{"compound": "LiFe6Ge5", "space_group": "R-3m", "method": "r2SCAN", "N_3d(EF) of Fe in states/(eV·Fe atom)": 0.57, "N_4s(EF) of Ge in states/(eV·Ge atom)": 0.040, "N_4p(EF) of Ge in states/(eV·Ge atom)": 0.20}
{"compound": "tetragonal BaCaAu2", "space_group": "No. 123", "method": "r2SCAN", "N_5d(EF) of Ba in states/(eV·Ba atom)": 0.98, "N_3d(EF) of Ca in states/(eV·Ca atom)": 0.56, "N_5d(EF) of Au in states/(eV·Au atom)": 0.048}